Computed values

CaRh₃Ga₂ (P6/mmm) by phonons alone in PBEsol, at 300 K → electron λ_mfp(300 K) 6.3 nm
Ca₇YPd₈ (Pm3̄m) by phonons alone in PBEsol, at 300 K → electron λ_mfp(300 K) 25.8 nm
YCo₂Si₂ (I4/mmm) by phonons alone in PBEsol, at 300 K → electron λ_mfp(300 K) 11.0 nm
LiZr₃N₄ (I4/mmm) by phonons alone in PBEsol, at 300 K → electron λ_mfp(300 K) 9.7 nm
Ti2NbB6 (P6/mmm) by phonons alone in PBEsol, at 300 K → electron λ_mfp(300 K) 20.6 nm
Zr2NbBeB5 (P3m1) by phonons alone in PBEsol, at 300 K → electron λ_mfp(300 K) 41.0 nm
Zr2Ge (I4/mcm) by phonons alone in PBEsol, at 300 K → electron λ_mfp(300 K) 8.9 nm
MgBeBN (P3̄m1) by phonons alone in PBEsol, at 300 K → electron λ_mfp(300 K) 8.1 nm
Sc₂SnN (P6₃/mmc) by phonons alone in PBEsol, at 300 K → electron λ_mfp(300 K) 13.2 nm
Cs₂Cl (P3̄m1) by phonons alone in PBEsol, at 300 K → electron λ_mfp(300 K) 29.2 nm